Simulation summary

formula	symmetry	system	functional	result
Ca4CrN4	Pnma	(001) surface, no spin	DFT (r2SCAN)	surface energy σ 0.9 J/m^2
La2Rh2Au	P4/mbm	-	DFT (r2SCAN)	formation energy per atom -0.8 eV/atom
Pr3P2 (praseodymium phosphide)	R-3m, no. 166	-	r2SCAN+D4	theoretical density 5.38 g/cm3; energy above the lowest-energy combination of other phases 37 meV/atom; electronic DOS g(EF) 0.33 per eV per atom
MnCoAl2	P4/mmm	(110) surface	DFT (r2SCAN)	electron work function 4.7 eV
DyNi4Al	Cmmm	-	DFT (r2SCAN)	cell volume per atom 14 Å3/atom
Sm2Fe15Co2	Cm	(11-2) surface	DFT (r2SCAN)	surface energy σ 2.0 J/m^2
(110) BiCY3 surface	Cmmm, no. 65	-	DFT (r2SCAN)	surface energy σ 0.8 J/m^2
Pt7InGe2 (platinum indium germanide)	I4/mmm, no. 139	-	DFT (r2SCAN)	theoretical density 16.47 g/cm3; energy above the lowest-energy combination of other phases 4 meV/atom; cohesion energy 5.43 eV/atom; electronic DOS g(EF) 0.34 per eV per atom
Ti3As4O12	Ccc2	-	hybrid DFT (HSE06)	formation energy per atom -2.0 eV/atom
La18Ni12O41 (lanthanum nickel oxide)	Cm, no. 8	Li in an interstitial position (Li_i)	r2SCAN+U	volume occupied by a single inserted Li atom 16.0 Å^3; net spin moment change of the simulation cell after inserting one lithium atom 0.00 μ_B
B2Ni5O10Zr	Pnma, no. 62	-	r2SCAN+U	splitting between the top two valence bands at the VBM 0.14 eV; smallest energy separation to the next band among states near the valence band maximum 0.03 eV; abs(Ev↑ − Ev↓) 0.00 eV
Sm2Ga2Se (samarium gallium selenide)	R-3m, no. 166	-	DFT (r2SCAN)	formation energy per atom -1.4 eV/atom
Ag8In7IrSe8Te8	C2, no. 5	-	r2SCAN+rVV10	total magnetic moment per atom 0.0 μB per atom
Mn5B3 (manganese boride)	I4/mcm, no. 140	(103)-oriented surface	DFT (r2SCAN)	surface energy σ 2.5 J/m^2
Sc-Mg-In compound Sc2Mg5In	Amm2, no. 38	-	DFT (r2SCAN)	bulk modulus B 51 GPa
Ru3Rh7	C2/m	dilute Cu solute	DFT (r2SCAN)	Cu solution enthalpy -0.16 eV; Cu dissolution enthalpy under solute-saturated conditions -0.16 eV; Cu solute misfit volume ΔV -1.4 Å^3; solution enthalpy difference (at saturation minus from the element) 0.00 eV
kappa-phase CoHf9Mo4	-	-	r2SCAN+rVV10	theoretical energy band gap 0.0 eV
Pb4Bi2Te7 (lead bismuth telluride)	R-3m, no. 166	(0001)-oriented surface	r2SCAN+rVV10	E_vac − E_VBM 5.3 eV
β-cadmium diphosphide	P43212, no. 96	-	DFT (r2SCAN)	bulk modulus B 62 GPa
Co2Al5	P63/mmc	interstitial C	DFT (r2SCAN)	E_bind (single C interstitial) -2.20 eV; volume occupied by a single inserted C atom 2.7 Å^3; net spin moment change of the simulation cell after inserting one carbon atom 0.00 μ_B
ScPd5Se (scandium palladium selenide)	P4/mmm, no. 123	(001)-oriented surface	DFT (r2SCAN)	meta-GGA (r2SCAN) adsorption energy for *H -0.57 eV; CO adsorption energy (r2SCAN) -1.32 eV; difference in adsorption energy (H minus CO) at the r2SCAN level 0.75 eV
Sc11Ga20OsO48 (scandium gallium osmium oxide)	P1, no. 1	-	DFT (r2SCAN)	shear modulus G 84 GPa; Young's modulus 216 GPa
PtCd2In	P63/mmc	(10-10) surface	RPBE	electron work function 3.8 eV
Y3BiTe2 (yttrium bismuth telluride)	Immm, no. 71	(010)-oriented surface	DFT (r2SCAN)	electron work function 3.1 eV